DFT results

Within r2SCAN with half a core hole, an O atom (neighbours Ga at 1.89 Å (which has 4 O), Ga at 1.91 Å (4 O), Zn at 2.08 Å (4 O), Zn at 2.14 Å (4 O); 2.8 Å from the defect) at an O vacancy (charge 0; the missing O was bonded to 2 Ga and 1 Zn; nearest metals Ga at 1.3 Å, Zn at 1.9 Å, Ga at 2.5 Å, Ga at 3.1 Å and Zn at 3.4 Å) in amorphous form of InGaZnO4 (1 eV smearing, energy calibration from the experimental ZnO peak position) (remark: not checked against measurements; a learned potential made the glass) is found to have a X-ray absorption cross-section σ at O K-edge peak 1 of 2 of 1.53 Mb and a X-ray absorption cross-section σ at the 2nd of 2 O K-edge peaks of 0.52 Mb.